Computed values

Within RPBE//r2SCAN+rVV10, the etch step (*NH)3SiF + HCl(g) → (*NH)2SiClF + *NH2 (HCl breaking the Si-N back bond; NH in place of three of the site's O neighbours) on silanol-terminated alpha-cristobalite SiO2 (101) surface, 4.9 OH nm⁻², all single silanols (in-plane supercell area: 1.63 nm2) (remark: r2SCAN+rVV10 missed its lab check on barriers; a higher saddle may lie on the way; the saddle covers only a later part of the step) is found to have an activation barrier (from the adsorbed state) of 0.92 eV, a transition-state energy (relative to the separated reactants) of 0.75 eV and an overall barrier (largest rise from any state to a later one) of 0.92 eV. Al(CH3CH(CH2)CH3)(acac) adsorbed on Al/Sc-terminated Al3Sc(111) (acac: acetylacetonate) was studied in rev-vdW-DF2, where its Al-C bond length within the adsorbate equals 1.97 Å, its longest C-C bond length within the adsorbate equals 1.54 Å, its longest Al-O bond length within the adsorbate equals 1.90 Å and its longest C-O bond length within the adsorbate equals 1.49 Å. elemental ruthenium (Ru) in P6_3/mmc, No. 194 (one-dimensional strain normal to (11-20), laterally clamped) was studied in r2SCAN, where its distance between the Ru-Ru neighbours that the load stretches most (at 0% tensile strain) equals 2.704 Å, its distance between the Ru-Ru neighbours that the load stretches most (at 1.2% tensile strain) equals 2.737 Å, its distance between the Ru-Ru neighbours that the load stretches most (at 3% tensile strain) equals 2.785 Å, its distance between the Ru-Ru neighbours that the load stretches most (at 6% tensile strain) equals 2.866 Å and its distance between the Ru-Ru neighbours that the load stretches most (at 9% tensile strain) equals 2.948 Å. an isolated neutral Al–Hg atom pair (lowest electronic state found, classical scattering, repulsive part of the potential, Al projectile on a stationary Hg target, lab-frame energy) was studied in scalar-relativistic r2SCAN (remark: not checked against measurements), where its nuclear stopping cross section (at 113 eV) equals 97.0 eV Å², its nuclear stopping cross section (at 340 eV) equals 179 eV Å², its nuclear stopping cross section (at 1135 eV) equals 308 eV Å² and its nuclear stopping cross section (at 3404 eV) equals 464 eV Å². Within ωB97M-V/SMD//B3LYP-D4 with no outer waters, [Si(C2HO4)(OH)3(H2O)] (solvent: water) (trigonal bipyramidal, singlet, ligand bound by 1 carboxyl O, protonated at carboxyl O; ligand, in any protonation state: oxalate) is found to have an intrinsic atomic orbital charge on Si of 1.90 e, an intrinsic atomic orbital charge on the oxalate ligand of -0.61 e, a mean intrinsic atomic orbital charge per hydroxide ligand of -0.50 e, an intrinsic atomic orbital charge on the water ligand of 0.22 e and an intrinsic atomic orbital charge on the most positive H of 0.450 e. Within binary-encounter-Bethe (BEB) theory on Hartree-Fock orbitals with an ωB97M-V threshold, gaseous Sn(nBu)Cl2 (name: butyldichlorotin) (remark: not checked against measurements) is found to have a total electron-impact ionization cross section at 70 eV of 20.3 Å², a total electron-impact ionization cross section at 100 eV of 19.5 Å², a total electron-impact ionization cross section at 200 eV of 15.1 Å², a total electron-impact ionization cross section at 500 eV of 8.66 Å² and a total electron-impact ionization cross section at 1000 eV of 5.20 Å². Within r2SCAN, an O atom (bonded to 3 In; 3.87 Å from the defect) at interstitial H (charge -1; as H on metal; nearest metals In at 1.7 Å, In at 2.4 Å, In at 3.1 Å, Zn at 3.3 Å and Zn at 3.6 Å) in amorphous InGaZnO_x (In/Ga/Zn molar ratio 4/2/3) (remark: such values missed their lab check; a learned potential made the glass; usually not the lowest form at this charge) is found to have a quadrupole coupling C_Q of ¹⁷O of 4.33 MHz and a field-gradient asymmetry η of 0.47. The reaction Mo(cht)(CO)3 → C10H7MoO3* + H* (by C-H scission; Mo(cht)(CO)3 = tricarbonyl(cycloheptatriene)molybdenum) at a full inhibitor layer of (dimethylamino)trimethylsilane (bound by SiMe3(NMe2) → SiC5H14N* + ½ H2; 2.0 per nm²), less one molecule per cell, on clean (110) surface of tungsten (1.48 nm² periodic slab model) was studied in r2SCAN+rVV10 (remark: not checked against measurements; other bonds change too), where its reaction energy (from the separated reactants to the adsorbed products) equals -6.29 eV. Within optB88-vdW//rev-vdW-DF2, the reaction Ir(acac)(CO)2* + H* → Ir(CO)2* + Hacac* on Ir(111) (Hacac: acetylacetone (enol), acac: acetylacetonate) (remark: this method puts whole depositions too far uphill) is found to have a reaction energy (each species adsorbed separately) of 0.54 eV. A Ga atom (bonded to 4 O; 3.15 Å from the defect) at interstitial H (charge -1; as H on metal; nearest metals Ga at 1.6 Å, In at 2.9 Å, Zn at 2.9 Å, In at 3.1 Å and Zn at 3.1 Å) in InGaZnO4 in a low-density amorphous state at 4.75 g/cm³ was studied in r2SCAN (remark: not checked against measurements; a learned potential made the glass; the structure isn't a minimum in HSE06; usually not the lowest form at this charge; includes a lasting rearrangement of the glass; without the cell's charged background, about 0.2 eV higher per unit of positive charge; with the core hole its sign may differ), where its initial-state Ga 1s binding-energy shift (relative to its element's mean in the defect-free film) equals -0.30 eV and its initial-state Ga 1s binding-energy shift (relative to the same atom without the defect) equals -0.07 eV. Within ωB97M-V//r2SCAN+rVV10, the reaction N-H* + Si3H8 → N-SiH(SiH3)2* + H2 on amorphous Si2N2O slab bearing NH2 (1.7 nm⁻²), OH (3.4 nm⁻²) and NH (3.4 nm⁻²) (1.18 nm² periodic slab model) (remark: r2SCAN+rVV10 missed its lab check on barriers; its edge-sharing tetrahedra may be unusually reactive; one patch of a glass that a learned potential made; the slab has a lower form) is found to have an activation barrier (from the adsorbed state) of 1.78 eV and a transition-state energy (relative to the separated reactants) of 1.09 eV. Within a collision-limit estimate on ωB97M(2)//PBE0-D3(BJ), the gas-phase reaction In(vinyl)3 → In(vinyl)2 + vinyl (remark: not checked against measurements) is found to have a log10 of an upper bound on the high-pressure rate constant in s⁻¹ (200 °C) of -14.4, a log10 of an upper bound on the high-pressure rate constant in s⁻¹ (300 °C) of -8.4 and a log10 of an upper bound on the high-pressure rate constant in s⁻¹ (400 °C) of -4.2. Within HSE06-D3//r2SCAN+rVV10, GaMe3 adsorbed on a free monolayer of MoS2 (coverage 0.72 per nm², intact) (remark: not checked against measurements) is found to have an adsorption energy (negative if bound) of -0.72 eV. Within r2SCAN on r2SCAN+rVV10 geometries, a Si atom (in SiH3; bonded to 3 H, and to Si of the surface) of the adsorbed product of the step Si-H* + SiH3(NiPr2) → Si-SiH3* + HNiPr2 on (2×1)-reconstructed Si(100) surface with each dimer atom capped by one H (coverage 0.85 × 10¹⁴ cm⁻²) (remark: the product may have lower forms) is found to have a Bader charge of Si (ground state) of 1.93 e, a Bader charge of Si (with the core hole, counting its charge) of 0.83 e and an adsorbate's gain of Bader electrons with the core hole (which overstates the charge transfer) of 0.87. the gas-phase reaction B(OtBu)3 + NH3 → B(NH2)(OtBu)2 + tBuOH was studied in ωB97M(2)//PBE0-D3(BJ) (remark: not checked against measurements; the barrier from the reactants' complex may be much higher), where its activation enthalpy at 298 K (one step, from separated reactants) equals 116.4 kJ/mol. An O atom (neighbours Zn at 1.91 Å (which has 4 O), Zn at 1.98 Å (4 O), In at 2.10 Å (4 O); 1.74 Å from the defect) at an O vacancy (charge +2; the missing O was bonded to 2 In and 2 Zn; nearest metals In at 2.2 Å, Zn at 2.2 Å, Zn at 2.2 Å, In at 2.3 Å and Zn at 3.6 Å) in amorphous InGaZnO_x (In/Ga/Zn molar ratio 5/1/6) was studied in HSE06 on r2SCAN geometries (remark: such values missed their lab check; a learned potential made the glass; includes a lasting rearrangement of the glass), where its quadrupole coupling C_Q of ¹⁷O equals 5.20 MHz and its field-gradient asymmetry η equals 0.55. Within transition-state theory on HSE06-D3(BJ)//r2SCAN+rVV10, the reaction [C6H13S]* + MoCl5 → Cl* + [C6H13S]MoCl4 at a full inhibitor layer of hexanethiol (bound by HexSH + OH* → C6H13S* + H2O; 4.5 per nm²), less one molecule per cell, on amorphous Al2O3 with 7.2 OH per nm² (1.11 nm² cell, gas at 10 Pa) (remark: not checked against measurements; a higher saddle may lie on the way; from a constrained structure, not a true saddle; one patch of a glass that a learned potential made; the products lie above the transition state; the slab has a lower form; the top may be a constrained point on the way into the layer; with estimated vibrations) is found to have a Arrhenius activation energy of the reaction from the adsorbed state (400 °C) of 0.10 eV, a log10 of the rate constant of the reaction from the adsorbed state in s⁻¹ (400 °C) of 9.6 and a log10 of the reaction probability per collision (400 °C) of -1.3. Within r2SCAN+SOC + Boltzmann transport with a constant mean free path, SrHg3 in P63/mmc (r2SCAN structure) (remark: the same calculation in r2SCAN missed its lab check) is found to have an apparent carrier density from the size of the mean Hall coefficient at 295 K of 3.08 ×10²² cm⁻³ and a Hall mobility at 295 K per nm of mean free path of 1.12 cm²/(V s). Within ωB97X-D3(BJ), gaseous GeMe2Br2⁻ (doublet, anion of: dibromodimethylgermane) is found to have a zero-point energy of 2.020 eV. Within r2SCAN ΔSCF on r2SCAN+rVV10 geometries, a C atom (bonded to 2 H, C and Si) of intact adsorbed Si(nPr)Cl3 on pristine molybdenum (110) substrate (coverage 0.89 × 10¹⁴ cm⁻²) (remark: not checked against measurements; at best metastable, as a reacted form is lower) is found to have a core-level C 1s binding-energy shift (relative to C bonded to 2 H, C and Si in gaseous Si(nPr)Cl3, after adding the adsorbate-free surface's work function) of -1.11 eV, an initial-state part of the C 1s shift (relative to C bonded to 2 H, C and Si in gaseous Si(nPr)Cl3, after adding the adsorbate-free surface's work function) of 1.02 eV and a final-state (screening) part of the C 1s shift (relative to C bonded to 2 H, C and Si in gaseous Si(nPr)Cl3, after adding the adsorbate-free surface's work function) of -2.13 eV. Within B3LYP-D4/C-PCM, the first transition state in the aqueous cleavage of the Si-C bond of SiF3-CH3 (a cluster model of a low-k organosilicate) by HF (1 further explicit water, etchant at 1 mol/L, associative path; at this point: Si-F forms and H transfer) is found to have a Si-C distance (bond to the leaving group) of 1.842 Å, a magnitude of the imaginary frequency of 217 cm-1, a Si-F distance (forming bond) of 2.044 Å and an angle between the forming bond and the bond to the leaving group of 85 degrees. Within ωB97M-V//ωB97X-D3(BJ), the gas-phase electron-impact dissociative ionization e + CH2FBr → CH2F⁺ + Br + 2e is found to have a thermochemical threshold energy at 0 K of 11.83 eV. Within optB88-vdW//rev-vdW-DF2, cyclic surface species [CH(SiCl)CHCHCHCH] on the Si termination of NiSi2(111) (remark: the same calculation in rev-vdW-DF2 missed its lab check) is found to have a formation energy (against HCl(g), SiH4(g), CH4(g) and H2(g)) of 3.94 eV. Within r2SCAN, an Mg atom dissolved interstitially in amorphous SiO2 (net charge +1, Fermi energy at midgap, cell average over ground-state sites) (remark: not checked against measurements; a learned potential made the glass) is found to have a solution energy (against bulk Mg) of 0.40 eV and a solution energy (against a free Mg atom) of -1.31 eV. the reaction Al(CH3CH(CH2)CH3)(dmap)* → Al(CH3CH(CH2)CH3)* + dmap* on Al-terminated θ-CuAl2(001) (dmap: 1-dimethylamino-2-propoxide) was studied in RPBE//rev-vdW-DF2 (remark: DFT didn't follow the whole path), where its activation barrier from the adsorbed reactant equals 0.91 eV. Within r2SCAN+rVV10, the short-circuited Ru(0001)/Pca2_1-Hf0.5Zr0.5O2(001)/Ru(0001) heterostructure (8 cation planes thick, ordered alloy, hcp Ru strained to fit the film, abrupt single-domain model, polarization counted from cubic fluorite, polarized from bottom to top, with one O vacancy in the outermost layer at the bottom interface, one per 79 Å², neutral cell, planes counted from the interface that the polarization points away from) (remark: not checked against measurements; the electrode is strained by up to 5.9%) is found to have a mean cation Bader charge in cation plane 7 of 2.67 e and a mean cation Bader charge in cation plane 8 of 2.42 e. Within r2SCAN+SOC + Boltzmann transport with a constant mean free path, BaZn2 in C2/c, No. 15 (r²SCAN geometry, cell setting with c < b < a) (remark: not checked against measurements; in the main functional it relaxed into a higher symmetry) is found to have a transverse orbital magnetoresistance Δρ/ρ (averaged over three axes, with field times mean free path at 100 T nm) of 3.4 %, a transverse orbital magnetoresistance Δρ/ρ (averaged over three axes, with field times mean free path at 1000 T nm) of 83 %, a longitudinal orbital magnetoresistance Δρ/ρ (averaged over three axes, with field times mean free path at 100 T nm) of 1.6 % and a longitudinal orbital magnetoresistance Δρ/ρ (averaged over three axes, with field times mean free path at 1000 T nm) of 25 %. The ligand transfer F* + SiCl4 → Cl* + SiFCl3, which hands Cl to the added Al atom (originally bonded to 5 F; already with 2 Cl in place of as many F) on α-AlF3(01-12) + 1 AlF3 (in-plane supercell area: 1.92 nm2) was studied in HSE06-D3(BJ)//r2SCAN+rVV10 (remark: r2SCAN+rVV10 missed its lab check on barriers; a higher saddle may lie on the way; the barrier may be largely the molecule's release from another site), where its activation barrier (from the adsorbed state) equals 0.79 eV and its transition-state energy (relative to the separated reactants) equals 0.12 eV. Within r2SCAN, an O atom (bonded to 2 In and 2 Zn; 3.01 Å from the defect) at an O vacancy holding one H (charge +1; as H on metal; the missing O was bonded to 2 In and 2 Zn; nearest metals Zn at 1.8 Å, In at 2.2 Å, In at 2.4 Å, Zn at 2.6 Å and Zn at 3.0 Å) in amorphous oxide of In and Zn in the atomic ratio 1:3 (remark: such values missed their lab check; a learned potential made the glass; the sign means little, as η is near 1) is found to have a quadrupole coupling C_Q of ¹⁷O of 1.48 MHz and a field-gradient asymmetry η of 0.93. interstitial H near the interface of amorphous ZrO2 on amorphous Al2O3 (0.6 Å into the amorphous Al2O3 from interface 1, bonded to 1 O at charge +1, bonded to 2 Zr at charge -1) was studied in HISS (remark: one site in one model; shallow levels aren't counted), where its stable charge with the Fermi level at the VBM of amorphous ZrO2 equals 1 e and its stable charge with the Fermi level at the CBM of amorphous ZrO2 equals -1 e. A surface Ti atom (bonded to 5 N, and to O of the adsorbate; 0.1 Å above the adsorbate-free surface's top heavy atom; one of 2 alike) beside intact adsorbed O3 on TiN(100) (clean surface) (coverage 0.86 × 10¹⁴ cm⁻²) was studied in r2SCAN on r2SCAN+rVV10 geometries (remark: at best metastable, as a reacted form is lower), where its Bader charge of Ti (ground state) equals 1.98 e and its Bader charge of Ti (with the core hole, counting its charge) equals 1.61 e. Within r2SCAN, an In atom (bonded to 5 O; 2.48 Å from the defect) at interstitial H (charge -1; as a hydroxyl; nearest metals In at 2.5 Å, In at 2.5 Å, In at 2.6 Å, In at 2.8 Å and In at 2.8 Å) in In2O3 (amorphous) (remark: such values missed their lab check, which had only other elements; a learned potential made the glass; it may ionize in a larger cell; metals trap two of the electrons, and in HSE06 such forms are almost never as stable as charge +1; includes a lasting rearrangement of the glass) is found to have a quadrupole coupling C_Q of ¹¹⁵In of 268 MHz and a field-gradient asymmetry η of 0.80.